| Formula | Case | Method | Shortest Pd-C distance (center to ligand) [Å] | Longest Pd-C distance (center to ligand) [Å] | Pd-H distance (center to ligand) [Å] | Cp-Pd-H angle [degrees] |
|---|---|---|---|---|---|---|
| gaseous PdCpH⁻ | doublet, anion of: (cyclopentadienyl)hydridopalladium | ωB97X-D3(BJ) | 2.442 | 2.668 | 1.606 | 146 |